{"compound": "bond scission of adsorbed SiHCH₃ that gives SiCH₃* and H* on ruthenium (0001)", "method": "RPBE//rev-vdW-DF2", "remark": "not checked against measurements; a bond is so stretched that an adsorbate may be little more than its pieces", "ΔE of reaction with adsorbates at infinite separation [eV]": -0.11}